Calculated properties

α-cristobalite SiO₂(101) surface with 4.9 single silanol groups per nm², band of the O-H stretch of hydrogen-bonded OH bonded to Si (mixed with the O-H stretch of hydrogen-bonded OH bonded to Ge; the lower in wavenumber of 2 such; one mode per cell) at the reacting site before the step Ge-O-H* + Hf(NMe2)4 → Ge-O-Hf(NMe2)3* + HNMe2 (earlier: GeCl4 binds at O-H and loses Cl as HCl, then H2O replaces the grafted group's Cl with OH, releasing HCl (three times)), 1.6 nm² surface cell by DFT (PBEsol) → mean bond length ⟨r⟩ of the stretching bonds 1.006 angstrom
hydroxylated monoclinic HfO₂(1̄11) slab carrying 2.3 bridging and 2.3 terminal OH groups per square nanometer, band of the Hf-O stretch of OH bonded to two Hf (mixed with the antisymmetric Hf-O stretch of O bonded to three Hf and Mo; one mode per cell) at the reacting site after the step O-H* + MoF6 → O-MoF5* + HF, 1.3 nm² surface cell by r²SCAN+rVV10 (remark: other bonds also changed, which the equation doesn't show; the product may have lower forms) → mean bond length ⟨r⟩ of the stretching bonds 2.043 angstrom, interatomic force constant along the bond axis, from the Cartesian Hessian 11.4 eV/Å²
otherwise H-covered Si(110), band of the Si-H stretch of SiH bonded to Ge and two Si (one mode per cell) beside the reacting site before the step BH3(g) → BH2* + H* (at two bonded surface atoms (bare Ge and bare Ge)), 1.3 nm² cell by DFT (PBEsol) → mean bond length ⟨r⟩ of the stretching bonds 1.513 angstrom
bare Ru(0001), band of the C-C stretch of CH3 bonded to C (one mode per cell) at the reacting site before the step Et* + H* → C2H6 (earlier: C2H6 dissociates at a bond to H), 1.0 nm² cell by r²SCAN+rVV10 → mean bond length ⟨r⟩ of the stretching bonds 1.535 angstrom, interatomic force constant along the bond axis, from the Cartesian Hessian 15.5 eV/Å²
bare Ir(111), band of the symmetric Pt-C stretch of CH3 bonded to Pt (one mode per cell) at the reacting site after the step Pt(MeCp)Me3 → C9H15Pt* + H* (Pt(MeCp)Me3 dissociates at a C-H bond of the ring's methyl), 1.0 nm² cell by DFT (PBEsol) (remark: the product may have lower forms) → mean bond length ⟨r⟩ of the stretching bonds 2.040 angstrom
hydroxylated α-Al2O3(0001), with 15.3 bridging OH per nm², band of the O-H stretch of hydrogen-bonded OH bonded to two Al (the higher in wavenumber of 2 such; one mode per cell) at the reacting site before the step O-SiMe3* + ZnEt2 → O-ZnEt* + SiMe3Et (earlier: SiMe3(NMe2) binds at O-H and loses NMe2 as HNMe2), 1.4 nm² cell by DFT (PBEsol) → mean bond length ⟨r⟩ of the stretching bonds 0.971 angstrom
hydroxylated hexagonal La2O3(0001), with 10.0 OH per nm², band of the O-H stretch of weakly hydrogen-bonded OH bonded to three La (the lower in wavenumber of 2 such; one mode per cell) at the reacting site before the step O-H* + HfCl4 → O-HfCl3* + HCl, 1.2 nm² cell by DFT (PBEsol) (remark: one of several forms of this termination) → mean bond length ⟨r⟩ of the stretching bonds 0.983 angstrom
β-Si₃N₄(0001) (NH₂: 6.0 nm⁻², NH: 6.0 nm⁻²), band of the N-H stretch of hydrogen-bonded NH2 bonded to Si (one mode per cell) at the reacting site after the step N-HfCl2(NH2)* + NH3 → N-HfCl(NH2)2* + HCl (earlier: HfCl4 binds at N-H and loses Cl as HCl, then NH3 replaces the grafted group's Cl with NH2, releasing HCl), 1.5 nm² surface cell by rev-vdW-DF2 (remark: the product may have lower forms) → mean bond length ⟨r⟩ of the stretching bonds 1.036 angstrom
bare GaAs(110), band of the symmetric C-H stretch of CH3 bonded to N (2 modes per cell) at the reacting site after the step SiMe3(NMe2) → SiMe3* + NMe2*, 1.4 nm² surface cell by r²SCAN+rVV10 (remark: the product may have lower forms) → mean bond length ⟨r⟩ of the stretching bonds 1.102 angstrom, interatomic force constant along the bond axis, from the Cartesian Hessian 26.9 eV/Å²
adsorbate-free Mo(110), band of the Mo-O stretch of O bonded to C and three Mo (mixed with the skeletal bend at Mo bonded to 10 Mo and O; the lower in wavenumber of 2 such; one mode per cell) at the reacting site before the step OMe* → O* + CH3* (earlier: OMe is adsorbed alone), 1.1 nm² surface cell by rev-vdW-DF2 → mean bond length ⟨r⟩ of the stretching bonds 2.216 angstrom
hydroxylated MgO(111), with 13.1 bridging OH per nm², band of the C-H stretch of CH3 bonded to N (the 3rd highest in wavenumber of 3 such; 6 modes per cell) at the reacting site after the step O-H* + Hf(NMe2)4 → O-Hf(NMe2)3* + HNMe2, 0.9 nm² surface cell by rev-vdW-DF2 (remark: the product may have lower forms) → mean bond length ⟨r⟩ of the stretching bonds 1.118 angstrom
adsorbate-free Co(0001), band of the C-H stretch of CH bonded to two C (2 modes per cell) at the reacting site after the step aniline → NHPh* + H* (aniline dissociates at a bond to H), 0.8 nm² surface cell by DFT (PBEsol) (remark: the product may have lower forms) → mean bond length ⟨r⟩ of the stretching bonds 1.109 angstrom
Si₀.₅Ge₀.₅(100) with OH on the Si atom and H on the Ge atom of every dimer, alternating sides along the row, band of the Si-O stretch of OH bonded to Si (mixed with the bend of OH bonded to Si; motion of the slab's own bonds; the lower in wavenumber of 2 such; 3 modes per cell) at the reacting site before the step O-H* + HfCl4 → O-HfCl3* + HCl, 1.2 nm² surface cell by rev-vdW-DF2 (remark: one random arrangement of the alloy) → mean bond length ⟨r⟩ of the stretching bonds 1.677 angstrom
bare Al(111), band of the Hf-N stretch of N bonded to two C and Hf (mixed with the rock of CH3 bonded to N; 2 modes per cell) at the reacting site after the step Hf(NMe2)4 → Hf(NMe2)3* + NMe2*, 1.1 nm² cell by r²SCAN+rVV10 (remark: the product may have lower forms) → mean bond length ⟨r⟩ of the stretching bonds 2.028 angstrom, interatomic force constant along the bond axis, from the Cartesian Hessian 17.1 eV/Å², weight of the assigned motion in the band 42 %
bare Cu(110), band of the symmetric C-H stretch of CH3 bonded to Si (3 modes per cell) at the reacting site after the step SiMe3(NMe2) → SiMe3* + NMe2*, 1.1 nm² cell by rev-vdW-DF2 (remark: the product may have lower forms) → mean bond length ⟨r⟩ of the stretching bonds 1.105 angstrom